Computed values

hydroxylated bixbyite Y2O3(111) surface with 3.1 bridging OH groups per nm², surface Y atom (bonded to 5 O, and to S of the adsorbate; 1.5 Å below the adsorbate-free surface's top heavy atom; one of 3 alike) beside the adsorbed product of the step OH* + EtSH → SEt* + H2O, coverage = 0.52/nm2 / r2SCAN ΔSCF on r2SCAN+rVV10 geometries (remark: its lab check passed, but had no case like this; its calibration, in a metal, may not carry over; the product may have lower forms; less sure for a transition metal in a compound) / core-level Y 3d5/2 binding energy (from the vacuum level of the adsorbate-free surface, calibrated to one measured line): 160.16 eV